Simulation summary

Task: estimate the LAK result for AgYF$_4$ in P4/mmm.
Answer: effective mass of electrons 0.56 m_0

Q: What does DFT-PBEsol give for NaGaCl$_3$Br in Cm (-3.6% uniaxial strain along [010])?
A: The effective mass of electrons is 0.61 m_0.

Task: estimate the mTASK result for Pb$_2$TiSnO$_6$ in Pmm2.
Answer: effective mass of electrons 0.68 m_0

Task: estimate the PBEsol+SOC result for ScInBr$_6$ in Fm$\bar{3}$m.
Answer: effective mass of electrons 0.22 m_0

Task: estimate the r2SCAN+D3(BJ) result for ordered In$_{0.25}$Ga$_{0.75}$Se in R3m.
Answer: effective mass of electrons 0.13 m_0

Q: What does DFT-PBEsol give for Mg2V2O7 in P-1 (+1.5% biaxial strain in the (001) plane) (remark: doubtful)?
A: The effective mass of electrons is 4.98 m_0.

Task: estimate the DFT-r2SCAN result for BaLuAgS$_3$ in Cmcm (-0.5% biaxial strain in the (001) plane).
Answer: effective mass of electrons 0.63 m_0

Q: What does DFT-PBEsol give for Cu$_3$AgCd$_2$Si$_2$Se$_4$Te$_4$ in C2 (on the lattice of Cu3AgCd2Si2S4Te4)?
A: The effective mass of electrons is 0.09 m_0.

Q: What does HSE06+D3(BJ) give for C$_6$H$_4$BCl$_3$N$_2$Se in C2/m (at 6 GPa)?
A: The effective mass of electrons is 2.03 m_0.

Q: What does DFT-r2SCAN give for KGaGeO$_4$ in C2?
A: The effective mass of electrons is 0.47 m_0.

Task: estimate the r2SCAN+rVV10 result for Mg$_2$MnBr$_6$ in R$\bar{3}$ (remark: doubtful).
Answer: effective mass of electrons 2.49 m_0

Q: What does DFT-r2SCAN give for HfNF in R$\bar{3}$m (remark: doubtful: two programs disagree under PBEsol)?
A: The effective mass of electrons is 0.95 m_0.

Q: What does HLE17 give for TiSn$_2$S$_6$ in P$\bar{3}$1m?
A: The effective mass of electrons is 0.67 m_0.

Task: estimate the DFT-PBEsol result for Cd2NiC10N4O8H14Cl4 in P-1 (remark: doubtful).
Answer: effective mass of electrons 5.24 m_0

Q: What does DFT-PBEsol give for LuOH in F$\bar{4}$3m?
A: The effective mass of electrons is 0.56 m_0.

Q: What does DFT-PBEsol give for La$_2$YBiO$_4$Te$_2$ in Amm2 (remark: doubtful: the result may have an error that comes from the set-up or the analysis)?
A: The effective mass of electrons is 1.22 m_0.

Task: estimate the r2SCAN+rVV10 result for BN in P$\bar{6}$m2 (+2% uniaxial strain along [1-100]) (remark: doubtful).
Answer: effective mass of electrons 0.73 m_0

Task: estimate the DFT-r2SCAN result for Sr2Ca2Sb2S in I4/mmm (+4.5% shear strain between [001] and [110]).
Answer: effective mass of electrons 0.28 m_0

Task: estimate the DFT-PBEsol result for PbZn6Te7 in R3m.
Answer: effective mass of electrons 0.86 m_0

Task: estimate the mBJ result for Ruddlesden-Popper Sr2TiO4 in I4/mmm (+1.5% biaxial strain in the (001) plane, other dimensions held) (remark: doubtful).
Answer: effective mass of electrons 0.85 m_0

Q: What does DFT-r2SCAN give for Ca2HfO4 in I4/mmm?
A: The effective mass of electrons is 0.52 m_0.

Q: What does r2SCAN+rVV10 give for Ti$_2$Au$_2$AlTl in P$\bar{4}$m2 (remark: doubtful)?
A: The effective mass of electrons is 0.71 m_0.

Task: estimate the DFT-r2SCAN result for β-Zn$_2$V$_2$O$_7$ in C2/m (-3% biaxial strain in the (001) plane).
Answer: effective mass of electrons 1.42 m_0

Task: estimate the DFT-r2SCAN result for CdZn$_5$S$_6$ in R3 (+4.5% uniaxial strain along [11-20], other dimensions held).
Answer: effective mass of electrons 0.18 m_0